| Formula | Case | Functional | Remark | Result |
|---|---|---|---|---|
| vacant oxygen site near the boundary between amorphous SiO2 and the (010) face of β-phase Ga2O3 | 5.8 Å into the amorphous SiO2 from interface 1, at a site bonded to 2 Si, Fermi level at the VBM of β-Ga2O3, against O2 molecules | DFT-r2SCAN | one site in one model; includes a wider rearrangement of the stack; not converged with the cell's size; not checked against measurements | E_form(q = +2) 2.36 eV |
| C2H5 adsorbed on Al-terminated Al3Ta(110) precovered with 4.3 C2H5 per nm² | 1.4 nm² cell | optB88-vdW//rev-vdW-DF2 | the same calculation in rev-vdW-DF2 missed its lab check on clean surfaces | reaction energy of formation from gaseous CH4 and gaseous H2 1.34 eV; weakening of adsorption relative to the clean surface (positive if weaker) 0.41 eV |
| SiH3 adsorbed on Br-precovered (7.4 nm⁻²) Si-terminated Mo3Si(110) | surface cell area 1.35 nm² | rev-vdW-DF2 | this method missed its lab check on clean surfaces; the layer rearranges into a higher form than its reference, and a lower one may exist; an adsorbed state may be short-lived | reaction energy of formation from gaseous SiH4 and gaseous H2 0.29 eV; weakening of adsorption relative to the clean surface (positive if weaker) 1.47 eV |
| substitutional As on the Ga site near the interface of Al2O3 on cation-terminated In0.5Ga0.5As(001) | 9.3 Å into the In0.5Ga0.5As from interface 2, the lower cation-terminated (001) face of In0.5Ga0.5As against Al2O3, at a site bonded to 4 As, Fermi level at the VBM of In0.5Ga0.5As, against grey As and α-Ga | DFT-r2SCAN | one site in one model; not checked against measurements | E_form(q = +2) 2.07 eV; E_form(q = +1) 1.95 eV; E_form(q = 0) 2.17 eV |
| SiIOC(CH3)(CHC(CH3)(O)) adsorbed on Ni/Si-terminated NiSi(010) (axes b < a < c) | - | rev-vdW-DF2 | this method missed its lab check | formation energy, gas references CH4, H2O, SiH4, HI and H2 0.91 eV |
| atomically adsorbed hydrogen on CH3-covered TaSi2(10-12) (Si-terminated, initial CH3 coverage 7.9/nm²) | surface cell area 1.53 nm² | optB88-vdW//rev-vdW-DF2 | the same calculation in rev-vdW-DF2 missed its lab check on clean surfaces; the surface itself rearranges; the layer has a lower arrangement that the search missed | H2(g)-referenced formation energy -0.68 eV; weakening of adsorption relative to the clean surface (positive if weaker) -0.36 eV |
| Si vacancy near the SiO2/Si(111) interface | Si side of interface 2, depth 3.8 Å, site with 4 Si neighbors, E_F = E_VBM of Si, Si reference | DFT-HSE06 | one site in one model; a nearby site is lower; a lower state of another sort isn't counted; not checked against measurements | E_form(q = +1) 3.96 eV; E_form(q = -1) 4.79 eV |
| HCOO* on (CH3)3CN-precovered Mo(110), 1.7 (CH3)3CN nm⁻² | surface cell area 1.75 nm² | rev-vdW-DF2 | this method missed its lab check on clean surfaces | formation energy referenced to gas-phase H2O, CH4 and H2 -0.28 eV |
| atomic Si adsorbed on Si-terminated PtSi(011) (axes b < a < c) precovered with 15.8 Si per nm² | 1.58 nm² cell | optB88-vdW//rev-vdW-DF2 | the same calculation in rev-vdW-DF2 missed its lab check on clean surfaces; the search may have missed a lower arrangement of the layer | reaction energy of formation from gaseous SiH4 and gaseous H2 0.23 eV; weakening of adsorption relative to the clean surface (positive if weaker) 0.07 eV |
| single H2O inserted into amorphous In-Ga-Zn oxide (1:1:2 cation ratio) as an intact molecule or an OH pair | at a site beside a void where it rests at charge 0 as two hydroxyls, with O bonded to Zn at 2.06 Å, Zn at 2.08 Å, In at 2.18 Å, and O bonded to Ga at 1.90 Å, Zn at 2.07 Å, Fermi level at the conduction band minimum, against water vapour | DFT-HSE06 | a learned potential made the glass; not checked against measurements, and a related check on crystals missed; without dispersion; one site in one model | E_form, charge state 0 -1.47 eV |
| interstitial H near the interface of monoclinic ZrO2(001) on amorphous SiO2 | 0.7 Å into the amorphous SiO2 from interface 1, bonded to 1 O at charge +1, bonded to 1 Si at charge -1, Fermi level at the VBM of monoclinic ZrO2, against H2 molecules | HISS | one site in one model; not checked against measurements | E_form(q = 0) 2.39 eV; E_form(q = -1) 5.24 eV |
| SiHN(CH2CH(CH3)(O))(CH3)2 on Ni(111) | - | rev-vdW-DF2 | this method missed its lab check | formation energy, gas references CH4, H2O, NH3, SiH4 and H2 2.30 eV |